Simulation summary

formula, functional, remark, harmonic free energy of adsorption at 10 Pa (200 °C) [eV], harmonic free energy of adsorption at 10 Pa (300 °C) [eV], harmonic free energy of adsorption at 10 Pa (400 °C) [eV]
Mo((CH3)3CN)2(N(CH3)2)2 adsorbed on Mo(321), r2SCAN+rVV10//rev-vdW-DF2, "the same calculation in rev-vdW-DF2 missed its lab check on binding energies; some starts fell apart, so it may be short-lived", -3.51, -3.12, -2.74
TaI3(ads) on Al3Ta(110) with Al termination, rev-vdW-DF2, this method missed its lab check on binding energies, -3.23, -2.94, -2.64
MoOI2 on Si-terminated tetragonal MoSi2(112), optB88-vdW//rev-vdW-DF2, "the same calculation in rev-vdW-DF2 missed its lab check on binding energies; some starts fell apart, so it may be short-lived", -2.92, -2.61, -2.30
SiH3CH3 adsorbed on C49 TiSi2(021) with Si termination (a < c < b setting), optB88-vdW//rev-vdW-DF2, the same calculation in rev-vdW-DF2 missed its lab check on binding energies, 0.77, 0.99, 1.21
RuF3 adsorbed on Ru/Si-terminated CsCl-type RuSi(110), rev-vdW-DF2, this method missed its lab check on binding energies, -2.41, -2.10, -1.79
CH3 adsorbed on Al-terminated γ-TiAl(110), optB88-vdW//rev-vdW-DF2, the same calculation in rev-vdW-DF2 missed its lab check on binding energies, -0.75, -0.54, -0.32
CH2NCCH on the Al/Co-terminated (110) surface of CoAl, rev-vdW-DF2, this method missed its lab check on binding energies, -1.96, -1.66, -1.36
cyclo[CH(CH2CH3)CH2CH2CH2CH2]* on Rh(111), optB88-vdW//rev-vdW-DF2, the same calculation in rev-vdW-DF2 missed its lab check on binding energies, 0.20, 0.46, 0.72
cyclo[C(CH2CH3)CH2CH2CHCHCH]* on Ru(0001), r2SCAN+rVV10//rev-vdW-DF2, the same calculation in rev-vdW-DF2 missed its lab check on binding energies, -1.63, -1.33, -1.04
Si(CH3)3(N(C(CH3)(NCH3))(CH3)) in the adsorbed state on the (0001) face of Co, r2SCAN+rVV10//rev-vdW-DF2, the same calculation in rev-vdW-DF2 missed its lab check on binding energies, -0.01, 0.34, 0.69
Co(CO)4 on the Co/Si-terminated (110) surface of CoSi2, rev-vdW-DF2, "this method missed its lab check on binding energies; a pose with a barely broken bond is lower; some starts fell apart, so it may be short-lived", -0.33, -0.02, 0.28
Al(N(CH3)2)I2 fragment on the aluminum-terminated Al3Ti(110) surface, RPBE//rev-vdW-DF2, the same calculation in rev-vdW-DF2 missed its lab check on binding energies, 0.13, 0.43, 0.72